Calculated properties

La$_{2}$FePdO$_{6}$ in R-3, (11-20) facet, film 11.3 angstroms in thickness
functional: r2SCAN
remark: not the ground state
work function: 4.91 eV

ordered In$_{0.25}$Al$_{0.75}$P$_{0.25}$As$_{0.75}$ in Pmm2, neutral P antisite on the In site ($\mathrm{P_{In}}$), 32-atom cell, chemical potentials of the pure elements
functional: r2SCAN
formation energy: 2.55 eV

BiSbSe$_{2}$Te in P2$_{1}$/m
functional: HSE06+D3
lattice constant a: 7.233 Å
lattice constant b: 4.150 Å
lattice constant c: 10.32 Å
density: 6.790 g/cm³
mean distance to the nearest neighbour: 2.800 Å
β of the conventional cell: 103.2 °

NiC$_{4}$N$_{6}$ in P4$_{2}$/mnm, B-on-C substitution ($\mathrm{B_{C}}$), 1 in every 16 substituted
functional: r2SCAN
calculated widest gap near the Fermi level: 1.427 eV
calculated gap between filled and empty levels: 0.882 eV

Ga2AsSb in Pmn21, Fe substituting for Ga (next to 1 As and 3 Sb), 1 in 16
functional: PET-OMat-S+D3(BJ) (machine-learned potential)
substitution energy: 1.64 eV

LaY$_{4}$Au$_{5}$ in P4/mmm, (110) facet, film 5.0 angstroms in thickness
functional: r2SCAN
calculated band gap: 0.00 eV

WMo$_{14}$Al in P4/mmm
functional: v2-sregTM
density of states within about 0.4 eV of the Fermi level: 0.581 states/eV per atom

γ-GaSe in R3m, Ru-on-Se substitution ($\mathrm{Ru_{Se}}$) (site 2 of 2), 1 in every 14 substituted
functional: LDA
remark: doubtful: the moment doesn't fit the electron count, so bands are partly filled on this k-mesh
net spin moment of the cell: 1.574 μB
largest spin moment on one atom: 1.218 μB

KCaSbI$_{6}$ in P312, (11-20) facet, film 7.8 angstroms in thickness
functional: HSE06
surface energy: 0.12 J/m²

MgMoN2 in P63/mmc, Cd substituting for Mg, 1 in 8
functional: HSE06
substitution energy: 4.34 eV

CdGa$_{4}$Bi$_{4}$S in R3m
functional: PET-OMAD-S (machine-learned potential)
remark: without LO-TO splitting
highest zone-center phonon: 304 cm⁻¹

PdBiTe in P213, neutral H interstitial, 24-atom cell, from the pure elements
functional: PBEsol
formation energy: 0.45 eV